crystal	symmetry	theory	states at the Fermi level per eV per atom of its element (Ba 5d)	states at the Fermi level per eV per atom of its element (Au 5d)
Ba2Au17	R-3m	r2SCAN meta-GGA	0.22	0.051